DFT (PBEsol) run on tetragonal SnPbCs2BrCl5 [P4/mmm, No. 123] (remark: doubtful: the cell and its end members may not have kept one structure) finished: energy of mixing from Cs2PbSnBr6 and Cs2PbSnCl6 in the P4/mmm structure = 1.786 meV/atom